MVS gives PtFe3Mn (No. 42) a calculated band gap E_g of 0.00 eV.

PBEsol+D3(BJ) predicts that LiOH (No. 40) has a calculated band gap E_g of 4.57 eV.